DFT results

Within DFT (PBE), tetragonal CaOs2Si2 in #139 is found to have a magnetic moment of 0.00 μB/atom.
Within DFT (r2SCAN), FeSi-type MnSi is found to have a magnetic moment of 1.01 μB/atom. Measurements on MnSi (P213) find a saturation moment per atom of 0.2 μB (magnetization measurement).
rhombohedral HgTa2O6 in #155 was studied in DFT (r2SCAN), where its magnetic moment equals 0.00 μB/atom.
Within vdW-DF-cx, tetragonal MgO2H2 in #141 is found to have a magnetic moment of 0.00 μB/atom.